First-principles data

crystal & symmetry & case & functional & result \\
\hline
cubic ordered Ba0.5Sr0.5PbO3 & Fm-3m & - & MACE-MPA-0 (machine-learned potential) & E_f -1.8 eV per atom \\
tetragonal ordered Cd0.25Zn0.75O & P-4m2 & - & LAK & V/N 13 Å³/atom \\
hexagonal WSTe & P-6m2 & +3% strain applied along the [1-100] axis & PBE+D3(BJ) & cell parameter a 3.376 angstrom; c 12.89 angstrom; D_calc 9.138 g cm⁻³; mean nearest-neighbor separation 2.568 angstrom; minimum distance from Te to its nearest neighbors 2.697 angstrom; longest Te–neighbour distance in the first coordination sphere 2.714 angstrom \\
tetragonal Mo3Fe3Al2C2 & P-4m2 & under 8 GPa pressure & LAK & average DOS within approximately ±0.2 eV of the Fermi level 0.540 states/eV per atom; spin polarization near the Fermi level -32.19 %; highest spin moment of any atom 2.599 μ_B \\
HfZrSn2O8 & P-4m2 & - & GW (G₀W₀@PBEsol) & theoretical minimum direct energy gap 4.970 eV \\
Ca3AsSb & Pm-3m & +1.2% uniaxial strain along [110] & PBE+D3(BJ) & V/N 32 Å³/atom \\
Ba2PbHfO6 & P4/mmm & - & WC & theoretical electronic band gap 0.2 eV \\
Fe7Co & Immm & +1% biaxial strain in the (001) plane & DFT-PBEsol & net spin moment 2.2 μ_B/atom \\